First-principles data

CoRuY4 (space group No. 97) | DFT-HSE06 | atomic volume 23.9 Å^3/atom